Simulation summary

We ran transition-state theory on r2SCAN+rVV10 on one triplet O2 molecule in a-SiO₂ with OH:Si = 1:6 (Si₃₆O₇₅H₆ cell) (permeation bottleneck of one glass cell, within a ring comprising 10 silicon and 10 oxygen atoms, nearest atom of the undisturbed matrix 2.28 Å from the centre, shortest contact 2.58 Å, O to O) (remark: not checked against measurements; the glass is a bond-switching model; the search can miss sites where the gas takes an electron or reacts; uncertain by an order of magnitude or more; a real film may be far more permeable) and found that its common logarithm of that cell's permeation coefficient in mol/(m s Pa) for a dilute gas at 25 °C is -19.1, its common logarithm of that cell's permeation coefficient in mol/(m s Pa) for a dilute gas at 200 °C is -17.5 and its common logarithm of that cell's permeation coefficient in mol/(m s Pa) for a dilute gas at 400 °C is -16.6. When C14 Laves phase KAg₂ (at the r2SCAN equilibrium geometry) is calculated with DFT-PBEsol, the specific Sharvin conductance, (0001) plane is 0.305 ×10¹⁵ S/m², the specific Sharvin conductance, (101̄0) plane is 0.347 ×10¹⁵ S/m², the specific Sharvin conductance, (112̄0) plane is 0.359 ×10¹⁵ S/m² and the specific Sharvin conductance, (101̄1) plane is 0.384 ×10¹⁵ S/m². We ran rev-vdW-DF2//r2SCAN+rVV10 on the reaction SiH2(NEt2)2 → C8H21N2Si* + H* (by C-H scission; SiH2(NEt2)2 = bis(diethylamino)silane) on bare Mo(110) (1.12 nm² cell) (remark: not checked against measurements) and found that its reaction energy with the products still adsorbed, referenced to the separated reactants is -3.69 eV. We ran DFT-PBEsol on a 4-atom cobalt cluster supported on monolayer HfS₂ in the 1T phase (prior to any reaction with the substrate) (remark: the same calculation in r2SCAN+rVV10 missed its lab check; the flat form isn't level) and found that its energy of the heaped or upright form less the flat-lying form is 2.53 eV. When trimethylaluminium adsorbed on a full inhibitor layer of (dimethylamino)trimethylsilane (bound by SiMe3(NMe2) + H* → SiC3H9* + C2H7N; 2.8 per nm²) on amorphous SiO2 with 4.1 OH per nm² (1.45 nm² cell) is calculated with transition-state theory on r2SCAN+rVV10 (remark: not checked against measurements; one patch of a glass that a learned potential made; the slab has a lower form; with estimated vibrations), the Arrhenius activation energy for molecular desorption (250 °C) is 0.45 eV, the log₁₀ of the Arrhenius prefactor for desorption of the intact molecule, in s⁻¹, at 250 °C is 15.9, the log10 of the rate coefficient for molecular desorption in s⁻¹ at 150 °C is 10.5, the log10 of the rate coefficient for molecular desorption in s⁻¹ at 250 °C is 11.6 and the log10 of the rate coefficient for molecular desorption in s⁻¹ at 350 °C is 12.3. When Si substituting for Mo at the coincidence interface of tetragonal MoSi2(110) with bcc Ta(110) (antisite density one per 1.06 nm², 3:7 coincidence cell, 24.7° rotation, Ta strained by 1.4% and -3.1%) is calculated with DFT-PBEsol (remark: not checked against measurements; an idealized interface, with no sites tried inside the Ta), the segregation energy at the most stable site, relative to a substitutional site in bulk MoSi₂ (negative = favorable segregation) is -3.15 eV. We ran ωB97M-V/SMD//B3LYP-D4 with no outer waters on the aqueous equilibrium [Fe(H2O)6]³⁺ + C2H6O7P2²⁻ ⇌ [Fe(C2H7O7P2)(OH)(H2O)4]⁺ + H2O (ligand, in any protonation state: 1-hydroxyethane-1,1-diphosphonate) (remark: this method missed its lab check; the method's mean absolute error on like measurements is 8.1 log units) and found that its log stability constant (log₁₀ K) at 25 °C is 23.1 and its standard reaction free energy ΔG° at 25 °C is -132.1 kJ/mol. We ran DFT-r2SCAN on arsenic-doped 4H-SiC (P6_3mc) with [As_C] = 7.6×10²⁰ cm⁻³ (1.56% of that sublattice) (neutral impurity under periodic boundary conditions, hexagonal-layer site surrounded by 4 Si, site-symmetry group 3m, cell held at the undoped r2SCAN lattice, without spin-orbit coupling) (remark: not checked against measurements; another form is close in energy, and other methods may prefer it) and found that its ΔE of the lowest split CBM level (doped minus undoped) is -0.257 eV, its spectral weight of the lowest level of the split conduction band edge is 27 %, its change in energy on doping of the second-lowest level arising from the conduction band edge splitting is -0.003 eV and its spectral weight of the first excited sublevel of the split conduction band minimum (CBM) is 72 %.